TaPd2 in Immm, magnesium replacing palladium, 1 in 18
functional: r²SCAN
substitution energy E_sub: 0.89 eV

NiAl5 in I4/mcm, Si substituting for Al (10-fold site), 1 in 40
functional: PET-MAD-S 1.6 (machine-learned potential)
substitution energy E_sub: 0.37 eV